Computed values

rhombohedral ZnInGaO4 (space group R3m), iron replacing indium, ordered configuration, +1 charge state, 4 unpaired spins
functional: PBEsol
remark: its small supercell probably lowers the symmetry
Fe–O distance (4th nearest O atom): 1.96 Å
k_stretch(Fe–O) for the 4th nearest O: 2.3 eV/Å²
Fe–O distance (5th nearest O atom): 2.11 Å
k_stretch(Fe–O) for the 5th nearest O: 0.3 eV/Å²
Fe–O distance (6th nearest O atom): 2.20 Å
k_stretch(Fe–O) for the 6th nearest O: -0.6 eV/Å²